Calculated properties

With PBE+D3(BJ), we obtain for Be3MgO4 (space group P3m1) a calculated smallest direct gap of 4.724 eV.
Calculations on ordered CdSe0.5Te0.5 (space group P-4m2) with PBE yield a calculated smallest direct gap of 0.516 eV.
Calculations on ordered W0.75Mo0.25O3 (space group P4) (+2% equibiaxial strain in (001)) with HSE06@PBE yield a calculated smallest direct gap of 1.808 eV.
With HSE06@PBE, we obtain for AuAsF4 (space group Cmmm) a calculated smallest direct gap of 2.466 eV.
Calculations on rutile ZnF2 (space group P42/mnm) (+3% uniaxial strain along [001], other dimensions held) with PBE+D3 yield a calculated smallest direct gap of 3.371 eV. Experimentally, unstrained ZnF2 (P42/mnm) has a band gap of 7.0 eV.
Calculations on cubic TiPbO3 (space group Pm-3m) with WC yield a calculated smallest direct gap of 1.576 eV.
Calculations on Sn3Mg3S5Se (space group P3m1) with PBEsol (remark: doubtful: the gap is so narrow that the bands may be crossed or inverted) yield a calculated smallest direct gap of 0.450 eV.
With LDA, we obtain for In4Se3S (space group P3m1) a calculated smallest direct gap of 0.219 eV.
Calculations on ordered GaP0.8As0.2 (space group R3m) with PBEsol yield a calculated smallest direct gap of 1.351 eV. Experiment gives GaP0.8As0.2 (alloy, F-43m) a smallest direct gap of 2.44 eV (polycrystal, 1e+17 carriers per cm³, 300 K, electroreflectance).
Calculations on LuYSi2O7 (space group C2) (at 3 GPa) with PBEsol yield a calculated smallest direct gap of 4.763 eV.
Calculations on BaPbHf2O6 (space group Pmm2) with LAK yield a calculated smallest direct gap of 4.271 eV.
With PBE0, we obtain for SnSiO4 (space group F-43m) a calculated smallest direct gap of 5.418 eV.